Calculated properties

r²SCAN+D3(BJ) predicts that a sheet of Hf3Zr2S10 (C2/m) (2 layers) has an ionization energy of 6.7 eV.

HSE06@PBE predicts that a (001)-oriented NaCl-type OSr surface (15.6 Å thick film) has an ionization energy of 4.9 eV.

DFT (PBEsol) predicts that the (100) surface of ZrO2 (P42/nmc) (9.1 Å film) has a conduction band minimum below the vacuum level of 2.2 eV. As measured, ZrO2 (phase not stated) has an electron affinity of 2.4 eV.

DFT (PBE) gives the (110) surface of NiCu5 (C2/m) (9.8 Å film) a surface energy σ of 1.7 J/m^2.

DFT (PBEsol) predicts that a neutral oxygen vacancy (V(O)) (site 4 of 4) in Ba3HfO9Pb2 (P4/mmm, no. 123) (30-atom simulation cell) (remark: doubtful: the average over energy may be far from the value at the Fermi level itself, and can even change the other way) has a DOS near EF (about ±0.4 eV) of 0.058 states/eV per atom.

PBE+D3(BJ) gives a bismuth substitutional on selenium (Bi(Se)) in 1T-PtSe2 (P-3m1, no. 164) (substituted fraction x = 1/18) a lattice parameter a of 3.790 Å, a lattice parameter c of 4.918 Å, a ⟨dNN⟩ (dopant site, 3-fold coordination) of 2.716 Å and a volume change per atom of 2.971 %.

PBE+D3(BJ) gives BiGaO3 (R3c, no. 161) a mean atomic volume of 12 A^3/atom.

DFT (PBEsol) predicts that AlTi (P-3m1, no. 164) has a DOS near EF (about ±0.2 eV) of 0.780 states/eV per atom and a ⟨vF⟩ of 3.636 10⁵ m/s.